Calculated properties

Formula & System & Method & Remark & NQCC C_Q for ¹⁷O [MHz] \\
\hline
a-In-Ga-O (cation ratio In:Ga = 2:1) & O atom (bonded to 1 In and 2 Ga; 2.31 Å from the defect) at an O vacancy (charge +2; the missing O was bonded to 3 In and 1 Ga; nearest metals In at 2.4 Å, Ga at 2.5 Å, In at 2.5 Å, In at 2.6 Å and Ga at 3.3 Å) & HSE06 on r2SCAN geometries & such values missed their lab check; a learned potential made the glass; includes a lasting rearrangement of the glass; the sign means little, as η is near 1 & 4.08 \\